DFT results

DFT-PBEsol run on rhombohedral Cu3Ba2 [R-3m, rhombohedral] finished: ΔH_f = 0.1 eV per atom
SevenNet-l3i5 (machine-learned potential) run on orthorhombic TiGeSi2O8 [Immm, orthorhombic] finished: incompressibility = 232 GPa
GFN1-xTB (tight binding) run on NiSi2 [Fm-3m] (remark: without LO-TO splitting) finished: highest phonon wavenumber at q = 0 (without LO–TO splitting) = 185 cm-1
hybrid DFT (HSE06) run on Ti5Ta [P-62m] (remark: without LO-TO splitting) finished: highest phonon wavenumber at q = 0 (without LO–TO splitting) = 296 cm-1
hybrid DFT (HSE06) run on tetragonal AuTiHf [P4/nmm, tetragonal] finished: ΔH_f = -0.4 eV per atom
BEEF-vdW run on TiTa2Mo [Fm-3m] finished: incompressibility = 187 GPa
DFT-PBEsol run on tetragonal Al3Co4Fe [P4/mmm, tetragonal], on the lattice of FeCo4Ga3 finished: frequency of the lowest Γ-point optical mode (negative values denote imaginary frequencies) = 123.5 cm-1
hybrid DFT (HSE06) run on monoclinic PdP2 [C2/c, monoclinic] finished: calculated E_g = 1.0 eV; vs experiment: band gap = 0.65 eV